- Ga2TeSe in P3m1, sheet, 4 layers: MACE-MPA-0+D3(BJ) (machine-learned potential) cleavage energy Ecl 0.37 J/m2